Formula, Symmetry, System, Theory, Density of states within about 0.2 eV of the Fermi level [states/eV per atom], Largest spin moment on one atom [μB], "Largest orbital moment on one atom, in size [μB]"
Fe3Ni, P2/m, "+2% uniaxial strain along [100], other dimensions held", PBEsol+SOC, 0.963, 2.498, 0.051